{"compound": "SrMn2F6 (strontium manganese fluoride)", "space_group": "P-31m", "method": "r2SCAN+U", "remark": "not an altermagnet", "spin polarisation of a current along its best direction [%]": 0.00, "largest altermagnetic splitting [eV]": 0.00, "mean altermagnetic splitting [eV]": 0.000}
{"compound": "anti-Ruddlesden-Popper Sr4P2O", "space_group": "I4/mmm", "method": "r2SCAN+rVV10", "formation energy [eV/atom]": -1.81}